| formula | system | theory | remark | result |
|---|---|---|---|---|
| bare Cu(111) | reaction Ru(EtCp)2 → C14H17Ru* + H* (by C-H scission; Ru(EtCp)2 = bis(ethylcyclopentadienyl)ruthenium) at a full inhibitor layer of butyltrihydroxysilane (bound by Si(nBu)(OH)3 → SiC4H11O3* + ½ H2; 5.4 per nm²), 1.48 nm² cell | r²SCAN+rVV10 | not checked against measurements; a surface atom is drawn up, over an unknown barrier; from a constrained structure, not a true saddle; the reference layer relaxed to a lower form | saddle-point energy relative to the isolated reactants 3.56 eV; transition-state energy relative to the adsorbed state 4.10 eV; increase in TS energy caused by the inhibitor, relative to the uninhibited surface, each at its best site 3.61 eV |
| methylated amorphous SiO₂ as a model for SiOCH, with 2.8 Si–CH₃ nm⁻² and 1.4 OH nm⁻² | reaction O-H* + Si(NCO)4 → O-Si(NCO)3* + HNCO at a full inhibitor layer of (dimethylamino)trimethylsilane (bound by SiMe3(NMe2) + H* → SiC3H9* + C2H7N; 0.7 per nm²), slab cell with a surface area of 1.45 nm² | ωB97M-V//r²SCAN+rVV10 | not checked against measurements; one patch of a glass that a learned potential made; the slab may have a lower form | saddle-point energy relative to the isolated reactants 1.06 eV; transition-state energy relative to the adsorbed state 1.88 eV; increase in TS energy caused by the inhibitor, relative to the uninhibited surface, each at its best site 0.47 eV; reaction energy with the products still adsorbed, referenced to the separated reactants -0.71 eV; ΔE_r for non-interacting reactants going to non-interacting products -0.33 eV |
| bare TiN(100) surface | reaction LaCp3 → C15H14La* + H* (by C-H scission, on the surface's metal atoms; LaCp3 = tris(cyclopentadienyl)lanthanum) at a full inhibitor layer of butanethiol (bound by BuSH → C4H9S* + ½ H2; 5.6 per nm²), slab cell with a surface area of 1.78 nm² | r²SCAN+rVV10 | not checked against measurements; from a constrained structure, not a true saddle; other bonds change too; the inhibitors move aside, over an unknown barrier; the reference layer relaxed to a lower form | saddle-point energy relative to the isolated reactants 6.04 eV; transition-state energy relative to the adsorbed state 6.76 eV; increase in TS energy caused by the inhibitor, relative to the uninhibited surface, each at its best site 6.17 eV |
| bare NiSi(010), in the setting Pnma, whose b is the shortest axis | reaction [C4H9S]* + Ru(tmm)(CO)3 → [C4H9S]Ru(tmm)(CO)2* + CO (Ru(tmm)(CO)3 = tricarbonyl(trimethylenemethane)ruthenium) at a full inhibitor layer of butanethiol (bound by BuSH → C4H9S* + H*; 4.4 per nm²), 1.13 nm² cell | rev-vdW-DF2//r²SCAN+rVV10 | not checked against measurements; a higher saddle may lie on the way; from a constrained structure, not a true saddle; the slab has a lower form | saddle-point energy relative to the isolated reactants 2.45 eV; transition-state energy relative to the adsorbed state 2.93 eV |
| clean (0001) facet of Ru | reaction Hf(NMe2)4 → C8H23HfN4* + H* (by C-H scission; Hf(NMe2)4 = tetrakis(dimethylamido)hafnium) at a full inhibitor layer of butyl(dimethylamino)dimethylsilane (bound by SiMe2(nBu)(NMe2) → SiC8H20N* + ½ H2; 1.9 per nm²), less one molecule per cell,, slab cell with a surface area of 1.57 nm² | rev-vdW-DF2//r²SCAN+rVV10 | not checked against measurements; a higher saddle may lie on the way; an unconfirmed saddle; the inhibitors move aside, over an unknown barrier | saddle-point energy relative to the isolated reactants -1.51 eV; transition-state energy relative to the adsorbed state 0.25 eV; increase in TS energy caused by the inhibitor, relative to the uninhibited surface, each at its best site 1.32 eV |
| bare W(110) | reaction Hf(NMe2)4 → C8H23HfN4* + H* (by C-H scission; Hf(NMe2)4 = tetrakis(dimethylamido)hafnium) at a full inhibitor layer of diethyl disulfide (bound by Et2S2 → 2 C2H5S*; 2.7 per nm²), less one molecule per cell,, 1.48 nm² cell | rev-vdW-DF2//r²SCAN+rVV10 | not checked against measurements; an unconfirmed saddle | saddle-point energy relative to the isolated reactants -0.08 eV; transition-state energy relative to the adsorbed state 0.70 eV; increase in TS energy caused by the inhibitor, relative to the uninhibited surface, each at its best site 2.96 eV |
| amorphous HfO₂ film surface with an areal OH density of 6.7/nm² | reaction O-H* + Hf(NMe2)4 → O-Hf(NMe2)3* + HNMe2 (Hf(NMe2)4 = tetrakis(dimethylamido)hafnium) at a full inhibitor layer of dichlorodimethylsilane (bound by SiMe2Cl2 + H* → SiC2H6Cl* + HCl; 3.3 per nm²), less one molecule per cell,, slab cell with a surface area of 1.19 nm² | optB88-vdW//r²SCAN+rVV10 | not checked against measurements; one patch of a glass that a learned potential made; the top may be a constrained point on the way into the layer | saddle-point energy relative to the isolated reactants -0.46 eV; transition-state energy relative to the adsorbed state 0.53 eV; increase in TS energy caused by the inhibitor, relative to the uninhibited surface, each at its best site 1.56 eV |
| bare Pt(111) | reaction [C2H3O2]* + Ru(tmm)(CO)3 → [C2H3O2]Ru(tmm)(CO)2* + CO (Ru(tmm)(CO)3 = tricarbonyl(trimethylenemethane)ruthenium) at a full inhibitor layer of acetic acid (bound by AcOH → C2H3O2* + ½ H2; 7.2 per nm²), 1.67 nm² cell | r²SCAN+rVV10 | not checked against measurements; an unconfirmed saddle | saddle-point energy relative to the isolated reactants 1.73 eV; transition-state energy relative to the adsorbed state 2.11 eV |
| hydroxylated h-La₂O₃(0001) with 10.0 OH nm⁻² | reaction Ru(tmm)(CO)3 → RuC7H6O3* (in which the surface's O-H bond parts; Ru(tmm)(CO)3 = tricarbonyl(trimethylenemethane)ruthenium) at a full inhibitor layer of butanethiol (bound by BuSH + OH* → C4H9S* + H2O; 5.8 per nm²), less one molecule per cell,, slab cell with a surface area of 1.20 nm² | optB88-vdW//r²SCAN+rVV10 | not checked against measurements; a higher saddle may lie on the way; an unconfirmed saddle; the slab has a lower form; the surface has many forms, and lower ones may exist | saddle-point energy relative to the isolated reactants 1.59 eV; transition-state energy relative to the adsorbed state 2.45 eV; increase in TS energy caused by the inhibitor, relative to the uninhibited surface, each at its best site 1.81 eV |
| a-Al₂O₃ with 7.2 F/nm² | reaction Hf(NEtMe)4 → Hf(NEtMe)3* + NEtMe* (Hf(NEtMe)4 = tetrakis(ethylmethylamido)hafnium), slab cell with a surface area of 2.22 nm² | ωB97M-V//r²SCAN+rVV10 | r2SCAN+rVV10 missed its lab check on barriers; one patch of a glass that a learned potential made; the slab has a lower form | saddle-point energy relative to the isolated reactants -2.46 eV |
| hydroxylated monoclinic ZrO2(-111), with 4.5 bridging OH per nm², carrying the product of Mo(PhEt)2 → Mo(PhEt)* + PhEt | reaction Mo(PhEt)* + H2 → MoH(PhEt·H)*, slab cell with a surface area of 1.33 nm² | r²SCAN+rVV10 | not checked against measurements; a lower path may exist; the precursor's own reaction is doubtful | saddle-point energy relative to the isolated reactants 0.17 eV |
| amorphous MoO₃ with 4.1 × 10¹⁴ OH/cm² (model of Mo native oxide) | reaction Ru(tmm)(CO)3 → Ru(tmm)(CO)2* + CO (Ru(tmm)(CO)3 = tricarbonyl(trimethylenemethane)ruthenium) at a full inhibitor layer of butanethiol (bound by BuSH + OH* → C4H9S* + H2O; 4.1 per nm²), less one molecule per cell,, slab cell with a surface area of 1.46 nm² | rev-vdW-DF2//r²SCAN+rVV10 | not checked against measurements; from a constrained structure, not a true saddle; one patch of a glass that a learned potential made | saddle-point energy relative to the isolated reactants 1.58 eV; transition-state energy relative to the adsorbed state 2.28 eV; increase in TS energy caused by the inhibitor, relative to the uninhibited surface, each at its best site 0.72 eV |
| Cl-capped silicon (100)-(2×1) surface, one Cl on each atom of the dimers | reaction Ru(PhEt)(Et-chd) → Ru(PhEt)* + Et-chd (Ru(PhEt)(Et-chd) = (1-ethyl-1,4-cyclohexadiene)(ethylbenzene)ruthenium), slab cell with a surface area of 1.18 nm² | rev-vdW-DF2//r²SCAN+rVV10 | r2SCAN+rVV10 missed its lab check on barriers; a lower path may exist; a spin crossing wasn't calculated; crowded by its periodic images | saddle-point energy relative to the isolated reactants 1.37 eV |
| bare NiAl(110) surface | reaction MoF6 → MoF5* + F*, slab cell with a surface area of 0.92 nm² | optB88-vdW//r²SCAN+rVV10 | r2SCAN+rVV10 missed its lab check on barriers; a higher saddle may lie on the way; a lower path may exist; other bonds change too | saddle-point energy relative to the isolated reactants -2.82 eV |
| amorphous Si3N4 with 4.3 NH2 and 4.3 NH per nm² | reaction CCTBA → Co2(CO)5(C6H10)* + CO (CCTBA = dicobalt hexacarbonyl tert-butylacetylene), 1.16 nm² cell | optB88-vdW//r²SCAN+rVV10 | r2SCAN+rVV10 missed its lab check on barriers; its edge-sharing tetrahedra may be unusually reactive; one patch of a glass that a learned potential made; the reference surface relaxed to a lower form; the slab has a lower form | saddle-point energy relative to the isolated reactants 0.13 eV |
| AlN(0001), with NH2 on three in four of the top Al atoms and NH3 on the rest, carrying the product of N-H* + MoO2(acac)2 → N-MoO(OH)(acac)2* | reaction MoO(OH)(acac)2* + H2 → MoHO(acac)2* + H2O, slab cell with a surface area of 1.00 nm² | optB88-vdW//r²SCAN+rVV10 | not checked against measurements; the polar slab has an unscreened field; the precursor's own reaction is doubtful; the reference surface relaxed to a lower form | saddle-point energy relative to the isolated reactants 1.69 eV; reaction energy with the products still adsorbed, referenced to the separated reactants 0.23 eV; ΔE_r for non-interacting reactants going to non-interacting products 0.86 eV; gaseous product desorption energy 0.63 eV |
| bare Mo(110) | reaction AlCl3 → AlCl* + Cl* + Cl* at a full inhibitor layer of (dimethylamino)trimethylsilane (bound by SiMe3(NMe2) → SiC5H14N* + ½ H2; 2.0 per nm²), 1.54 nm² cell | rev-vdW-DF2//r²SCAN+rVV10 | not checked against measurements; a higher saddle may lie on the way; the inhibitors move aside, over an unknown barrier | saddle-point energy relative to the isolated reactants -1.96 eV; transition-state energy relative to the adsorbed state 0.03 eV |
| amorphous WO3 with 4.1 OH per nm² (a model of tungsten's native oxide), carrying the product of Mo(C6H6)2 → Mo(C6H6)* + C6H6 | reaction Mo(C6H6)* + H2 → MoH(C6H6·H)*, slab cell with a surface area of 1.46 nm² | optB88-vdW//r²SCAN+rVV10 | not checked against measurements; a higher saddle may lie on the way; a lower path may exist; one patch of a glass that a learned potential made; the precursor's own reaction is doubtful; the reference surface relaxed to a lower form; the saddle may be that of another motion; the surface rearranged as it relaxed | saddle-point energy relative to the isolated reactants 0.98 eV |
| w-CoO(0001) with a bridging OH density of 5.7 × 10¹⁴ cm⁻² (Co native oxide model) | reaction MoCl5 → MoCl4* + Cl* at a full inhibitor layer of butylphosphonic acid (bound by BuPO3H2 → PC4H10O3* + H*; 2.8 per nm²), less one molecule per cell,, slab cell with a surface area of 1.40 nm² | HSE06-D3(BJ)//r²SCAN+rVV10 | not checked against measurements; from a constrained structure, not a true saddle; its electronic state is in doubt | saddle-point energy relative to the isolated reactants -1.85 eV; transition-state energy relative to the adsorbed state -0.03 eV; increase in TS energy caused by the inhibitor, relative to the uninhibited surface, each at its best site 2.37 eV |